| Compound | Space group | Case | Method | Remark | Result |
|---|---|---|---|---|---|
| SnCdSe$_2$ | P-6m2 | - | rev-vdW-DF2 | - | density ρ 4.842 g/cm³; average nearest-neighbor distance 2.687 Å; cell length a 4.258 Å; c-axis lattice parameter 17.00 Å; average distance from the Cd site to its 3 nearest neighbors 2.553 Å |
| calcite-type MnCO3 | - | -1.5% biaxial strain in the (10-10) plane, other dimensions held | r2SCAN meta-GGA | - | calculated band gap 3.18 eV |
| VSnS$_4$ | Cmmm | at 3 GPa | GGA-PBEsol | - | average DOS within approximately ±0.2 eV of the Fermi level 0.365 states/eV per atom; spin polarisation near the Fermi level 60.39 %; largest local magnetic moment (spin contribution) 1.070 Bohr magnetons |
| Ti$_4$Ir$_7$Ge$_6$ | Im-3m | - | PET-OMat-S (machine-learned potential) | - | longitudinal wave velocity of the polycrystalline aggregate 4.984 km/s; speed of sound (shear waves, polycrystal) 2.621 km/s; elastic Debye temperature θ$_D$ 350.2 K |
| YGaO$_3$ | C2/m | - | MACE-MPA-0 (machine-learned potential) | - | formation enthalpy -2.73 eV/atom |
| W2MoS4Se2 | Cm | - | PBE+D3(BJ) | - | cell length a 12.54 Å; b lattice parameter 3.199 Å; c-axis lattice parameter 9.581 Å; density ρ 7.569 g/cm³; average nearest-neighbor distance 2.429 Å; conventional unit cell angle β 121.1 ° |
| HfWO$_4$ | P2$_1$/c | -1% uniaxial strain along [010] | GGA-PBE | - | V/N 12.1 Å3/atom |
| HfWN$_2$ | P-3m1 | - | MACE-MPA-0 (machine-learned potential) | - | incompressibility 253 GPa |
| ordered Ga$_{0.5}$Al$_{0.5}$As | P3m1 | P3m1 order with 33% unlike pairs | GGA-PBEsol | - | formation enthalpy -0.36 eV/atom |
| TaMn$_2$ Laves phase | - | -1% biaxial strain in the (10-10) plane | GGA-PBEsol | doubtful | largest local magnetic moment (spin contribution) 0.000 Bohr magnetons |
| ordered Mo$_{0.5}$W$_{0.5}$O$_3$ | P4mm | - | DFT-LDA | doubtful: the gap is so narrow that the bands may be crossed or inverted | calculated lowest direct bandgap 0.128 eV |
| VMoS2Se2 | P-6m2 | - | PBE+D3(BJ) | - | density ρ 5.613 g/cm³; average nearest-neighbor distance 2.436 Å; cell length a 3.207 Å; c-axis lattice parameter 12.26 Å; average distance from the V site to its 6 nearest neighbors 2.461 Å |
| Sc2GaIn3N6 | Cm | -2% biaxial strain in the (100) plane | GGA-PBEsol | - | CBM effective mass 0.19 mₑ |
| ordered Si$_{1.5}$Ge$_{1.5}$N$_4$ | Pm | +0.75% biaxial strain in the (010) plane | HSE06@PBE | - | calculated band gap 4.54 eV |
| LuTi2S4I | P4/mmm | - | GGA-PBEsol | - | V/N 24.3 Å3/atom |
| TiSi | Pm-3m | at 1.5 GPa | r2SCAN meta-GGA | - | V/N 14.7 Å3/atom |